Simulation summary

Ruddlesden–Popper La2Li2O10Ti3, under biaxial strain of +1% in the (110) plane / PBEsol / energy relative to the unstrained structure 1.477 meV atom⁻¹ / average of the two in-plane principal stresses (tension taken as positive) 2.380 GPa
ordered Sc0.75Ga0.25N [P4/mmm, tetragonal], applied [100]–[001] shear of +1.2% / PBEsol / energy relative to the unstrained structure 0.769 meV atom⁻¹ / shear stress 1.903 GPa
zinc-blende ZnS [F-43m, cubic], +2% [111] uniaxial strain / PW91 / energy relative to the unstrained structure 2.552 meV atom⁻¹ / tension-positive uniaxial stress 2.245 GPa
ordered Ta0.5Nb0.5N [P-6, hexagonal], -4.5% [0001] uniaxial strain / PET-OMAD-S (machine-learned potential) / energy relative to the unstrained structure 40.80 meV atom⁻¹ / tension-positive uniaxial stress -26.19 GPa